Calculated properties

compound & space group & functional & elastic Debye temperature [K] \\
\hline
orthorhombic SrRhNi & Imma & GGA-PBEsol & 308.5 \\
hexagonal HfAgGa & P$\bar{6}$m2 & GGA-PBEsol & 303.2 \\
monoclinic Ca$_{2}$VNi$_{2}$ & C2/m & PET-OMat-S (machine-learned potential) & 316.3 \\
rhombohedral Sc$_{2}$NS & R3m & GGA-PBEsol & 696.2 \\